First-principles data

crystal	space group	system	method	remark	E_surf [J m⁻²]
DyMn2Si2	I4/mmm	(116) surface	r2SCAN meta-GGA	-	1.74
Co₁₉Si₈B₄	C2	(0 2 1) surface plane	r2SCAN meta-GGA	-	2.38
RuMo₁₇N₃₆	Cm	(0 1 0) surface plane	r2SCAN meta-GGA	-	2.72
LuAg₈Mg₁₆Ga₇Te₃₂	I4̄2m	(1 0 0) surface plane	r2SCAN meta-GGA	-	0.87
HgZn₃S₄	P4̄3m	(1 1 0) surface plane	r2SCAN+rVV10	-	0.59
Y₂MgGe₂	P4/mbm	(1 0 0) surface plane	r2SCAN meta-GGA	-	1.26
MgCo₆Ge₆	P6/mmm	(202̄1) surface plane, no spin	r2SCAN meta-GGA	-	1.64
hemimorphite (Zn₄Si₂O₇(OH)₂·H₂O)	-	(3 1 0) surface plane	r2SCAN meta-GGA	perhaps lowered by a distortion	0.73
ThIr₃Si₂	P6/mmm	(101̄1) surface plane	r2SCAN+rVV10	-	2.10
AgBS2	I-42d	(110) surface	r2SCAN meta-GGA	-	0.20
BaSrCeBiO₆	P1̄	(0 1 1) surface plane	r2SCAN+rVV10	may be polar	0.83
ScPd₃Sn	Cmcm	(1 1 0) surface plane	r2SCAN meta-GGA	-	1.28
FeB₂O₄	Pbcn	(0 1 0) surface plane	r2SCAN meta-GGA	-	0.55
Zr3P	P42/n	(310) surface	DFT (PBEsol)	-	2.00
Ba2CuHgO4	P4/mmm	(211) surface	r2SCAN meta-GGA	-	0.74
RuIrO₄	Cmmm	(1 1 1) surface plane	r2SCAN meta-GGA	-	1.79
PTe₁₆Se₇O₅₆	Cm	(2 2 1̄) surface plane	r2SCAN+rVV10	-	0.45
CaY₂S₄	Pnma	(0 0 1) surface plane	r2SCAN meta-GGA	-	0.49
Zr₂GeN	P6₃/mmc	(202̄1) surface plane	r2SCAN meta-GGA	-	1.56
Na₂SnSe₃	Cc	(2 0 1̄) surface plane	r2SCAN+rVV10	-	0.36
super-Cmcm indium(III) antimonide	-	(0 0 1) surface plane	r2SCAN+rVV10	-	0.46
K₃Cu₃P₂	R3̄m	(0001) surface plane	r2SCAN+rVV10	may be polar	0.56
Cs₂Pb₂Te₃	C2/c	(1 1 1) surface plane	r2SCAN+rVV10	-	0.28
CuAl₇Ti₈N₁₆	P1̄	(3 1 2) surface plane	r2SCAN meta-GGA	-	1.40
AgMg2GaTe4	I-42m	(101) surface	r2SCAN+rVV10	-	0.51
MgIn2S4	Fd-3m	(210) surface	r2SCAN+rVV10	-	0.72
CsNbN₂	Fd3̄m	(1 1 1) surface plane	r2SCAN+rVV10	-	1.31
Y₂Mn₂Co₁₅	R3̄m	(0001) surface plane	r2SCAN meta-GGA	-	2.22
Mo2Si	I4/mcm	(332) surface	r2SCAN meta-GGA	-	2.55
Ag₂In₂SiS₆	Cc	(1 1 1) surface plane	r2SCAN meta-GGA	may be polar	0.43
Ca₃Ga₂O₆	I4/mmm	(1 0 1) surface plane	r2SCAN meta-GGA	-	0.87
Rh2PtSn4	C2/m	(20-1) surface	r2SCAN meta-GGA	-	1.02